Computed values

adatom of H on free-standing monolayer WS2 (2H) under 2% biaxial compression
functional: rev-vdW-DF2
remark: the same atoms are lower as another defect; such values missed their lab check
(0/+) CTL above the VBM: 0.81 eV
(0/+) CTL below the CBM: 1.06 eV
position of the +1/0 defect transition level relative to E_vac: -5.03 eV

B1 magnesium oxide, Br substitutional on O
functional: r²SCAN with HSE06 band edges + a hydrogenic model with r²SCAN's band mass
remark: the host's gap may be too narrow; this method missed its lab check
(0/+) CTL above the VBM: 6.49 eV
(0/+) CTL below the CBM: 0.05 eV

zinc-blende gallium arsenide (F-43m), Ni interstitial
functional: DD-RSH-CAM
remark: a lower state may be missing; spin-orbit coupling matters here, and is left out; less sure for a partly filled d or f shell; this method missed its lab check
(+/2+) CTL above the VBM: 0.33 eV
(+/2+) CTL below the CBM: 1.24 eV

α-SnO (P4/nmm), Ga on Sn's site
functional: r²SCAN+rVV10 with HSE06 band edges + a hydrogenic model with r²SCAN's band mass
remark: an unsure finite-size correction; this method missed its lab check
(-/0) CTL above the VBM: 0.11 eV
(-/0) CTL below the CBM: 0.16 eV

diamond cubic silicon (Fd-3m), Au interstitial, net spin 1 μB at charge 0 and 0 μB at charge -1, in a metastable form at charge 0
functional: HSE06
remark: one charge is never the lowest (negative U)
(-/0) CTL above the VBM: 0.69 eV
(-/0) CTL below the CBM: 0.45 eV

monoclinic HfO2 (P21/c), N on O's site, on the 4e site with 3 Hf + 1 O neighbours at a mean 2.19 Å
functional: HSE06
remark: a charge may not be stable; the host's gap may be too narrow; not checked against measurements
(2+/3+) CTL above the VBM: 1.46 eV
(2+/3+) CTL below the CBM: 4.23 eV
(+/2+) CTL above the VBM: 1.60 eV
(+/2+) CTL below the CBM: 4.09 eV
(0/+) CTL above the VBM: 1.76 eV
(0/+) CTL below the CBM: 3.93 eV

h-BN (P63/mmc), Nb on B's site
functional: DD-RSH-CAM
remark: less sure for a partly filled d or f shell
(+/2+) CTL above the VBM: 1.98 eV
(+/2+) CTL below the CBM: 4.75 eV
(0/+) CTL above the VBM: 3.43 eV
(0/+) CTL below the CBM: 3.30 eV
(-/0) CTL above the VBM: 5.33 eV
(-/0) CTL below the CBM: 1.40 eV

alpha-quartz silica, Sn substitutional on Si next to the O vacancy, net spin 1 μB at charge -1 and 0 μB at charge -2
functional: DD-r²SCAN
remark: the same atoms are lower as another defect
(2-/-) CTL above the VBM: 9.08 eV
(2-/-) CTL below the CBM: 1.50 eV

CO on Se's site in free-standing monolayer InSe
functional: r²SCAN+rVV10
remark: the same atoms are lower as another defect; such values missed their lab check
(2-/-) CTL above the VBM: 2.52 eV
(2-/-) CTL below the CBM: -0.45 eV
position of the -1/-2 defect transition level relative to E_vac: -3.75 eV

polar orthorhombic zirconia, Mg substitutional on Zr
functional: r²SCAN with HSE06 band edges
remark: the host's gap may be too narrow; the carriers probably lie mostly on the host's atoms
(2-/0) CTL above the VBM: 1.29 eV
(2-/0) CTL below the CBM: 4.21 eV

ordered Hf0.5Zr0.5O2 (Cmmm), N interstitial
functional: G0W0@r²SCAN + r²SCAN relaxation energies
remark: a lower state may be missing; the host's gap may be too narrow; not converged with the cell's size; not checked against measurements
(2+/3+) CTL above the VBM: 1.33 eV

alpha-silicon nitride, P interstitial
functional: r²SCAN with HSE06 band edges
remark: a lower state may be missing; the host's gap may be too narrow
(+/2+) CTL above the VBM: 2.00 eV
(+/2+) CTL below the CBM: 4.13 eV
(0/+) CTL above the VBM: 2.54 eV
(0/+) CTL below the CBM: 3.59 eV
(-/0) CTL above the VBM: 3.52 eV
(-/0) CTL below the CBM: 2.61 eV

Al7BN8 (Cm), C substitutional on N, an ordered alloy, on the 2a site with 1 B + 3 Al neighbours at a mean 1.83 Å
functional: r²SCAN with HSE06 band edges
remark: an unsure finite-size correction; the host's gap may be too narrow; this method missed its lab check
(2+/3+) CTL above the VBM: 0.67 eV
(2+/3+) CTL below the CBM: 4.41 eV

cubic gallium antimonide, Ni interstitial
functional: HSE06
remark: an unsure finite-size correction; a lower state may be missing; spin-orbit coupling matters here, and is left out; less sure for a partly filled d or f shell; this method missed its lab check
(0/+) CTL above the VBM: 0.29 eV
(0/+) CTL below the CBM: 0.59 eV

GeSi3 (P-4m2), Sr on Si's site, an ordered alloy, on the 2g site with 2 Si + 2 Ge neighbours at a mean 2.38 Å
functional: HSE06
remark: this method missed its lab check
(0/+) CTL above the VBM: 0.25 eV
(0/+) CTL below the CBM: 0.67 eV

ordered In0.75Al0.25As (P-43m), P substitutional on In, an ordered alloy
functional: HSE06
remark: spin-orbit coupling matters here, and is left out
(+/2+) CTL above the VBM: 0.70 eV
(+/2+) CTL below the CBM: 0.34 eV
(0/+) CTL above the VBM: 0.95 eV
(0/+) CTL below the CBM: 0.09 eV